At the optB88-vdW level, NiAg5In4 in C2/m shows a near-Fermi-level density of states (DOS, window half-width ≈ 0.2 eV) of 0.436 states/eV per atom.

According to HSE, PtB in Cmcm (on the lattice of NiB) has a near-Fermi-level density of states (DOS, window half-width ≈ 0.2 eV) of 0.137 states/eV per atom.

At the r²SCAN level, Al2FeNi in No. 123 shows a near-Fermi-level density of states (DOS, window half-width ≈ 0.2 eV) of 0.469 states/eV per atom and an avg. Fermi velocity v_F of 3.456 10⁵ m/s.

At the revTPSS level, PPt5Zn in No. 123 (at 2.5 GPa) shows a near-Fermi-level density of states (DOS, window half-width ≈ 0.2 eV) of 0.439 states/eV per atom.

At the GGA-PBEsol level, Co3Ni2Ru5 in No. 38 (Amm2 order with 40% unlike pairs) shows a near-Fermi-level density of states (DOS, window half-width ≈ 0.2 eV) of 1.353 states/eV per atom, a spin polarization near the Fermi level of -20.37 %, a maximum site-projected spin moment of 1.155 Bohr magnetons and an energy relative to the Amm2 ordering with 60% unlike pairs of 6.006 meV per atom.

According to GGA-PBEsol, Ta5W2 in No. 12 has a near-Fermi-level density of states (DOS, window half-width ≈ 0.2 eV) of 0.916 states/eV per atom, a shear modulus (VRH average) of 81.38 GPa, a polycrystalline Young's modulus (Hill) of 218.7 GPa, a Poisson's ratio (Hill) of 0.344, a polycrystalline longitudinal sound velocity of 4.391 km/s and a transverse sound velocity v_t of the polycrystalline aggregate of 2.142 km/s.

At the SCAN level, Ti4InCN2 in P-6m2 shows a near-Fermi-level density of states (DOS, window half-width ≈ 0.2 eV) of 0.433 states/eV per atom.

According to GGA-PBEsol, BGaZr2 in No. 166 (-0.5% biaxial strain in the (11-20) plane) has a near-Fermi-level density of states (DOS, window half-width ≈ 0.2 eV) of 0.454 states/eV per atom, an avg. Fermi velocity v_F of 4.686 10⁵ m/s, an E_strained − E_unstrained of 0.624 meV per atom and a mean biaxial stress (tension positive) of -1.119 GPa.

According to EV93, Al2AuNi3 in No. 191 (on the lattice of Ni3AuIn2) (remark: doubtful) has a near-Fermi-level density of states (DOS, window half-width ≈ 0.2 eV) of 0.832 states/eV per atom and a maximum site-projected spin moment of 0.088 Bohr magnetons.

At the AM05 level, HfLiNi4 in No. 216 shows a near-Fermi-level density of states (DOS, window half-width ≈ 0.2 eV) of 0.858 states/eV per atom.

According to MS2, Cd3Ga2Sr in No. 191 has a near-Fermi-level density of states (DOS, window half-width ≈ 0.2 eV) of 0.328 states/eV per atom.

According to GGA-PBEsol, CoCuTi in No. 107 has a near-Fermi-level density of states (DOS, window half-width ≈ 0.2 eV) of 0.787 states/eV per atom, an avg. Fermi velocity v_F of 2.078 10⁵ m/s, a spin polarization near the Fermi level of -10.51 % and a maximum site-projected spin moment of 0.430 Bohr magnetons.

According to HSE, Ga2NbV2 in No. 127 (-0.8% uniaxial strain along [110]) has a near-Fermi-level density of states (DOS, window half-width ≈ 0.2 eV) of 0.353 states/eV per atom, an E_strained − E_unstrained of 0.749 meV per atom and an axial stress under uniaxial loading (tensile positive) of -2.006 GPa.

According to rev-vdW-DF2, AmOBr (americium oxybromide) in No. 129 (remark: doubtful) has a near-Fermi-level density of states (DOS, window half-width ≈ 0.2 eV) of 1.721 states/eV per atom and a spin polarization near the Fermi level of 100 %.

According to r²SCAN, CoCuFeNi in No. 25 (-1.5% biaxial strain in the (001) plane) has a near-Fermi-level density of states (DOS, window half-width ≈ 0.2 eV) of 0.615 states/eV per atom, a spin polarization near the Fermi level of -51.78 % and a maximum site-projected spin moment of 2.849 Bohr magnetons.

According to DFT-LDA, Ga5Ni2RhRu2 in No. 166 (+1% uniaxial strain along [0001]) has a near-Fermi-level density of states (DOS, window half-width ≈ 0.2 eV) of 0.410 states/eV per atom, an E_strained − E_unstrained of 0.831 meV per atom and an axial stress under uniaxial loading (tensile positive) of 2.169 GPa.

According to DFT-LDA, W2Mo2CrC5 in Amm2 (-3% biaxial strain in the (001) plane) has a near-Fermi-level density of states (DOS, window half-width ≈ 0.2 eV) of 0.207 states/eV per atom.

At the SOGGA level, La3LuPt4Sn2 in Amm2 shows a near-Fermi-level density of states (DOS, window half-width ≈ 0.2 eV) of 0.547 states/eV per atom.

At the GGA-PBEsol level, GeSi7C2 in R3m (-0.5% biaxial strain in the (11-20) plane) shows a near-Fermi-level density of states (DOS, window half-width ≈ 0.2 eV) of 0.109 states/eV per atom, an E_strained − E_unstrained of 0.614 meV per atom and a mean biaxial stress (tension positive) of -1.211 GPa.

At the DFT-LDA level, Al5PtTi4 in No. 83 shows a near-Fermi-level density of states (DOS, window half-width ≈ 0.2 eV) of 0.619 states/eV per atom.

At the DFT-LDA level, MnAu2Sn in Fm-3m (+1.5% uniaxial strain along [111]) shows a near-Fermi-level density of states (DOS, window half-width ≈ 0.2 eV) of 0.349 states/eV per atom, an avg. Fermi velocity v_F of 6.998 10⁵ m/s, a spin polarization near the Fermi level of -31.93 %, a maximum site-projected spin moment of 3.669 Bohr magnetons, a magnetocrystalline anisotropy energy (MAE, easy axis positive) of 0.034 meV per atom and a MAE per unit volume (positive for easy-axis anisotropy) of 0.315 MJ/m³.

According to SOGGA11, Ga2Pd5Sr in No. 71 (+1.2% biaxial strain in the (100) plane) has a near-Fermi-level density of states (DOS, window half-width ≈ 0.2 eV) of 0.304 states/eV per atom.

According to vdW-DF2, Ba2NbMoO6 in Fm-3m (at 10 GPa) (remark: not the ground state) has a near-Fermi-level density of states (DOS, window half-width ≈ 0.2 eV) of 0.365 states/eV per atom and a spin polarization near the Fermi level of 16.08 %.

At the r²SCAN level, SiTe2 (silicon ditelluride) in No. 140 (at 4.5 GPa) shows a near-Fermi-level density of states (DOS, window half-width ≈ 0.2 eV) of 0.349 states/eV per atom.